| compound | symmetry | method | shear modulus G [GPa] | Young modulus [GPa] |
|---|---|---|---|---|
| orthorhombic BaAg4Cd | Cmmm | DFT-PBEsol | 23 | 61 |
| KAl2GeAs | Pnma | r2SCAN+rVV10 | 32 | 80 |